Crystal & Space group & Case & Theory & Remark & Result \\
\hline
Fe$_3$Co$_4$NiB$_4$ & #35 & Fe-site Ag (Ag$_\text{Fe}$) (next to 4 B, 8 Co, 1 Fe and 2 Ni), sublattice concentration 1/9 & r2SCAN meta-GGA & - & lattice parameter a 4.186 Å; lattice parameter b 7.220 Å; cell length c 7.106 Å; ⟨d⟩ from the doped site to its 15 NNs 2.543 Å; change in average atomic volume 1.862 % \\
LaAu$_2$GaSn & #129 & - & HISS+SOC & - & density of states N(E) averaged over approximately E$_F$ ± 0.2 eV 0.280 states/eV per atom \\
Ti$_5$Si$_3$N & #193 & neutral Ti monovacancy (V$_\text{Ti}$) (17-fold site), 36-atom supercell, referenced to the pure elements & TM & doubtful: it includes the strain energy of another functional's geometry & E$_{form}$ 4.85 eV \\
AlGaP$_2$Te$_4$Se$_4$ & #1 & - & HSE06 hybrid DFT & - & Debye temperature from elastic constants 169.1 K \\
Au3NbTe4 & P-43m & Cd substituting for Au, 1 in 12 & B3LYP & - & net spin magnetic moment per cell 1 Bohr magnetons; maximum site-projected spin moment 0.426 Bohr magnetons \\
RhCu$_3$(100) slab & #139 & 7.3 Å thin film & HSE06 hybrid DFT & - & density of states N(E) averaged over approximately E$_F$ ± 0.2 eV 0.214 states/eV per atom \\
Cd$_4$SSe$_3$ & #156 & Cd-site Ga (Ga$_\text{Cd}$) (site 3 of 8), sublattice concentration 1/24 & r²SCAN+rVV10 & doubtful & calculated largest eigenvalue gap in the neighborhood of the Fermi level 0.762 eV \\
hcp Ru & P63/mmc & Ag substituting for Ru, 6.25% Ag & vdW-DF-C09 & - & density of states N(E) averaged over approximately E$_F$ ± 0.4 eV 0.940 states/eV per atom \\
W$_2$SnS$_4$Se$_2$ & #8 & sheet, N = 2 layers & r²SCAN+D3(BJ) & - & cleavage energy 0.42 J/m^2 \\
Ruddlesden-Popper K$_3$Ni$_2$F$_7$ & - & F-site O (O$_\text{F}$) (site 3 of 3), sublattice concentration 1/14 & r²SCAN0 & not the ground state & calculated ε(lowest unoccupied) − ε(highest occupied) 3.977 eV; net spin magnetic moment per cell 9 Bohr magnetons; maximum site-projected spin moment 1.857 Bohr magnetons \\
LiAgAl$_2$S$_4$ & #82 & S-site P (P$_\text{S}$), sublattice concentration 1/16 & HSE06 hybrid DFT & - & calculated largest eigenvalue gap in the neighborhood of the Fermi level 2.092 eV; calculated ε(lowest unoccupied) − ε(highest occupied) 1.366 eV; net spin magnetic moment per cell 1 Bohr magnetons; maximum site-projected spin moment 0.385 Bohr magnetons \\
MgMoF$_6$ & #148 & neutral Mg monovacancy (V$_\text{Mg}$), 32 atoms/cell & DFT (PBEsol) & doubtful & density of states N(E) averaged over approximately E$_F$ ± 0.4 eV 0.427 states/eV per atom; electron spin polarization in an energy window around E$_F$ 94.99 %; net spin magnetic moment per cell 6 Bohr magnetons; maximum site-projected spin moment 1.280 Bohr magnetons \\
La$_2$Rh$_3$Ge & #194 & - & r2SCAN meta-GGA & - & atomic volume 19.0 Å³ per atom \\
K2IrCl2Br4 & C2/m, no. 12 & (001) slab, 17.5 Å slab & HSE06 hybrid DFT & doubtful: it includes the strain energy of another functional's geometry & surface energy 0.06 J/m^2 \\
Pd2B & Pnnm & (010) surface, 7.6 Å film & HSE06 hybrid DFT & doubtful: it includes the strain energy of another functional's geometry & surface energy 1.64 J/m^2 \\
Mg$_2$CuAl & - & (0001) film, ~13 Å thick, indexed on the ordered crystal's axes, outermost Mg replaced by Cd & r2SCAN meta-GGA & - & density of states N(E) averaged over approximately E$_F$ ± 0.2 eV 0.344 states/eV per atom \\
MgY$_2$Se$_3$ & - & (001) film, ~9 Å thick, indexed on the ordered crystal's axes, outermost Y replaced by Dy & PBEsol+SOC & - & density of states N(E) averaged over approximately E$_F$ ± 0.2 eV 2.409 states/eV per atom; maximum site-projected spin moment 4.284 Bohr magnetons; maximum absolute m$_{orb}$ over all atomic sites 2.889 Bohr magnetons \\
Ta$_4$NbV$_3$C$_8$ & #25 & neutral Ta monovacancy (v$_\text{Ta}$) (site 2 of 3), 32 atoms/cell & r2SCAN meta-GGA & - & density of states N(E) averaged over approximately E$_F$ ± 0.4 eV 0.337 states/eV per atom \\
α-lithium antimonide & - & neutral Sb self-interstitial (Sb$_\text{i}$), biaxially strained by +2.4% in the (0001) plane, supercell of 24 atoms, antimony-rich & WC & doubtful: it includes the strain energy of another functional's geometry & E$_{form}$ 0.82 eV \\
Ba$_4$Sb$_3$As & #1 & - & DFT (PBEsol) & - & formation energy -0.98 eV per atom \\
LaPdIn$_4$ & #63 & - & DFT (PBEsol) & - & formation energy -0.57 eV per atom \\
NbTi$_3$O$_8$ & #8 & - & r2SCAN meta-GGA & - & lattice parameter a 10.32 Å; lattice parameter b 3.848 Å; cell length c 7.691 Å \\
La$_9$AlSn$_2$ & #123 & Sn-site Sb (Sb$_\text{Sn}$), sublattice concentration 1/4 & DFT (PBEsol) & - & substitution energy -0.53 eV \\
MnAl$_2$Ga & #136 & - & PBEsol+DMFT & - & max. long-lived d moment (PM state) 0.746 Bohr magnetons; largest instantaneous d-shell magnetic moment 1.994 Bohr magnetons; m*/m$_{band}$ 1.760 \\